Calculated properties

compound  symmetry  theory  calculated band gap [eV]
orthorhombic AsCuSe  Pbcn  DFT (r2SCAN)  0.08